With PBEsol ΔSCF on r2SCAN+rVV10 geometries, we obtain for a Cl atom (in Cl3Zr; bonded to Zr) of reacted ZrCl4 (split into Cl3Zr (on Ga and O) and Cl (on Ga)) on pristine (010) facet of β-phase Ga$_{2}$O$_{3}$ (surface coverage 0.73 nm⁻²) (remark: not checked against measurements; the surface is metastable, as it has a lower form; other products may be lower) a Cl 2p3/2 binding energy minus that of Cl bonded to Zr in gaseous ZrCl$_{4}$ of -2.29 eV.
With HSE06 ΔSCF on r2SCAN+rVV10 geometries, we obtain for a Cl atom (bonded to Ta; one of 3 alike) of intact adsorbed TaCl5 on HfO$_{2}$ (amorphous, 6.7 surface F per nm²) (surface coverage 0.84 nm⁻²) (remark: not checked against measurements; one small patch, and a learned potential made the glass; the surface is metastable, as it has a lower form) a core-level Cl 2p3/2 binding-energy shift relative to Cl bonded to Ta in gaseous TaCl$_{5}$, a mean over 5 such atoms of -0.36 eV.
With PBEsol ΔSCF on r2SCAN+rVV10 geometries, we obtain for a Cl atom (bonded to Ta; Cl-Ta 2.37 Å; one of 4 alike) of intact adsorbed TaCl5 on Si(100)-(2×1), with one F on each dimer atom (coverage 0.85 per nm²) (remark: not checked against measurements) a core-level Cl 2p3/2 binding-energy shift relative to Cl bonded to Ta in gaseous TaCl$_{5}$, a mean over 5 such atoms of -1.27 eV.
Calculations on a Cl atom (bonded to Si, and to Zr of the surface; accepting an H bond from O) of intact adsorbed SiH2Cl2 on hydroxylated monoclinic ZrO2(-111), with 4.5 bridging OH per nm² (coverage 0.75 per nm²) with HSE06 ΔSCF on r2SCAN+rVV10 geometries (remark: not checked against measurements; at best metastable, as a reacted form is lower; a bond of the surface opens) yield a Cl 2p3/2 binding energy minus that of Cl bonded to Si in gaseous SiH$_{2}$Cl$_{2}$ of -3.35 eV.
With r2SCAN ΔSCF on r2SCAN+rVV10 geometries, we obtain for a Cl atom (bonded to 3 Rh of the surface; one of 2 alike) of the adsorbed product of the step SiH2Cl* → SiH2* + Cl* (earlier: SiH2Cl2 dissociates at its bond to Cl) on uncovered (111) face of rhodium (surface coverage 1.01 nm⁻²) (remark: not checked against measurements; the product may have lower forms) a Cl 2p3/2 BE shift (after adding the work function of the surface without adsorbates, reference: Cl attached to Si in SiH$_{2}$Cl$_{2}$ vapor) of -2.80 eV, a Cl 2p3/2 BE shift, initial-state part (adsorbate-free surface WF added, reference: Cl bonded to Si in gas-phase SiH$_{2}$Cl$_{2}$) of 0.93 eV and a Cl 2p3/2 BE shift due to final-state effects, referenced to Cl bound to Si in SiH$_{2}$Cl$_{2}$ vapor (WF of the adsorbate-free surface added to the BE) of -3.73 eV.
With PBEsol ΔSCF on r2SCAN+rVV10 geometries, we obtain for a Cl atom (bonded to Si; one of 2 alike) of intact adsorbed SiCl2 on (0001)-oriented crystalline SiO$_{2}$ (α-quartz) with 9.7 geminal surface hydroxyls per nm² (surface coverage 0.70 nm⁻²) (remark: not checked against measurements) a Cl 2p3/2 binding energy minus that of Cl bonded to Si in gaseous SiCl$_{2}$ of -1.64 eV.
Calculations on a Cl atom (in Cl4Ta; bonded to Ta; Cl-Ta 2.42 Å) of reacted TaCl5 (split into Cl4Ta (on O and Zn) and Cl (on Zn)) on hydroxylated wurtzite ZnO(0001) with a bridging OH density of 5.6 × 10¹⁴ cm⁻² (surface coverage 0.92 nm⁻²) with HSE06 ΔSCF on r2SCAN+rVV10 geometries (remark: not checked against measurements; the slab has an unscreened polarization field; other products may be lower) yield a core-level Cl 2p3/2 binding-energy shift relative to Cl bonded to Ta in gaseous TaCl$_{5}$, a mean over 5 such atoms of -4.79 eV.